DFT results

[LDA on r2SCAN+rVV10 geometries] unsupported (-111) nanosheet comprising 6 cationic layers of m-ZrO₂ (P21/c), bare, doped with 1 N for O and 1 F for O per 44 Å² cell, dopants in the second cation layer (remark: not checked against measurements): E_sol, N from HF and NH₃, H₂O given off = 1.449 eV per N, change in vacuum-level discontinuity on dopant incorporation (surface near the dopants minus remote surface) = 0.08 eV
[PBEsol on r2SCAN+rVV10 geometries] a free-standing (111) film of 6 cation layers cut from monoclinic (P21/c) HfO2, bare, doped with 2 N for O and 1 O vacancy per 49 Å² cell, dopants in the outermost cation layer (remark: not checked against measurements): ΔE_sol (reactant NH₃, product H₂O) = 2.450 eV per N, change in vacuum-level discontinuity on dopant incorporation (surface near the dopants minus remote surface) = -0.66 eV
[r2SCAN on r2SCAN+rVV10 geometries] a free-standing (110) film of 6 cation layers cut from rutile (P42/mnm) TiO2, 2×1 cell, bare, doped with 2 N for O and 1 O vacancy per 38 Å² cell, dopants in the second cation layer (remark: not checked against measurements): ΔE_sol (reactant NH₃, product H₂O) = 2.893 eV per N, change in vacuum-level discontinuity on dopant incorporation (surface near the dopants minus remote surface) = -1.01 eV
[r2SCAN+rVV10] unsupported w-ZnO(10-10) film (P6_3mc, 6 cation layers), 2×1 cell, bare, doped with 2 N for O and 1 O vacancy per 34 Å² cell, dopants in the middle layers (remark: not checked against measurements; unsure, as the film's gap is nearly or fully closed in r2SCAN+rVV10): ΔE_sol (reactant NH₃, product H₂O) = 3.038 eV per N, absolute difference in vacuum-level step between the doped and undoped films = 0.99 eV